HSE06 gives Bi on the Ta site (Bi$_{Ta}$) in wolframite-type GaTaO$_4$ in P2/c, #13 (1 out of 8) (remark: doubtful: it includes the strain energy of another functional's geometry) a substitution energy of 8.3 eV.
HSE06 predicts that Zr on the Ca site (Zr$_{Ca}$) in SrCaSi$_4$ in I$\bar{4}$m2, #119 (1 out of 5) has a substitution energy of 0.5 eV.
r²SCAN predicts that Pt on the Cu site (Pt$_{Cu}$) (site 2 of 2) in SrCu in P6$_3$/mmc, #194 (1 out of 16) (remark: doubtful) has a substitution energy of -1.8 eV.
HSE06 predicts that Sr substituting for La in LaCoC in P42/mmc (1 in 8) (remark: doubtful: it includes the strain energy of another functional's geometry) has a substitution energy of 1.6 eV.